La4ScTe5 [R-3m, #166] by r2SCAN -> total magnetic moment per atom 0.00 μ_B/atom
Zr10AlSb6O [P-31m, #162] by r2SCAN -> total magnetic moment per atom 0.00 μ_B/atom
TbNiP2 [I-4m2] by r2SCAN (remark: 4f moments left out) -> total magnetic moment per atom 0.00 μ_B/atom
In17ZrSe27 [P1, #1] by r2SCAN+rVV10 -> total magnetic moment per atom 0.00 μ_B/atom
Sc2BiS [R-3m, #166] by r2SCAN+rVV10 -> total magnetic moment per atom 0.00 μ_B/atom
GdCuIn [P-62m, #189] by r2SCAN -> total magnetic moment per atom 2.56 μ_B/atom
Ru3AuAl4 [P4/mmm, #123] by r2SCAN -> total magnetic moment per atom 0.00 μ_B/atom
Hf6NiSb2 [P-62m, #189] by r2SCAN -> total magnetic moment per atom 0.00 μ_B/atom
Fe5Al4 [I4/mmm, #139] by r2SCAN -> total magnetic moment per atom 1.38 μ_B/atom
1T-ZrTe2 [P-3m1] by r2SCAN+D4 -> total magnetic moment per atom 0.00 μ_B/atom
Mg2AuInTe4 [I-42m, #121] by r2SCAN+rVV10 -> total magnetic moment per atom 0.00 μ_B/atom
Ag2ZnSnS4 [I-4, #82] by HSE06 -> total magnetic moment per atom 0.00 μ_B/atom
Mg3InGaO6 [R3m, #160] by r2SCAN -> total magnetic moment per atom 0.00 μ_B/atom
Hg8Zn3RuTe12 [P1] by r2SCAN+rVV10 -> total magnetic moment per atom 0.00 μ_B/atom
K2Se2O7 [C2/c] by r2SCAN+rVV10 -> total magnetic moment per atom 0.00 μ_B/atom
Ca4Zr3V8TcO32 [Fmm2, #42] by r2SCAN (remark: the magnetic order is undecided) -> total magnetic moment per atom 0.06 μ_B/atom
Sc3PbC [Pm-3m, #221] by r2SCAN+rVV10 -> total magnetic moment per atom 0.00 μ_B/atom
Ag2CdSiS4 [I-4, #82] by r2SCAN+rVV10 -> total magnetic moment per atom 0.00 μ_B/atom
BaZnF4 [Cmc21, #36] by HSE06 -> total magnetic moment per atom 0.00 μ_B/atom
wurtzite InP [P63mc, #186] by r2SCAN+rVV10 -> total magnetic moment per atom 0.00 μ_B/atom
Bi2MgO6 [P42/mnm] by r2SCAN+rVV10 -> total magnetic moment per atom 0.00 μ_B/atom
fluorite-type PbF2 by r2SCAN+rVV10 -> total magnetic moment per atom 0.00 μ_B/atom
Tl2BaCr2O8 [R-3m] by HSE06 -> total magnetic moment per atom 0.00 μ_B/atom
MnFe4Ga [P-1, #2] by r2SCAN -> total magnetic moment per atom 2.31 μ_B/atom
Ti10Ge3As3 [P-62m] by LDA -> total magnetic moment per atom 0.00 μ_B/atom
LiTlLaTe4 [P4/nmm] by r2SCAN+rVV10 -> total magnetic moment per atom 0.00 μ_B/atom
PbGe3S4 [Pm, #6] by r2SCAN+rVV10 -> total magnetic moment per atom 0.00 μ_B/atom
HoAgBi2 [P4/nmm] by r2SCAN+rVV10 (remark: 4f moments left out) -> total magnetic moment per atom 0.00 μ_B/atom
ThTe2Br2 [C2/m, #12] by r2SCAN+rVV10 -> total magnetic moment per atom 0.00 μ_B/atom
Nb7Ga24Bi [P4/mmm] by r2SCAN -> total magnetic moment per atom 0.00 μ_B/atom
Gd3Sc2Al3O12 [P1, #1] by r2SCAN (remark: the magnetic order is undecided) -> total magnetic moment per atom 0.35 μ_B/atom
BiScTe3 [R3m] by r2SCAN+D4 -> total magnetic moment per atom 0.00 μ_B/atom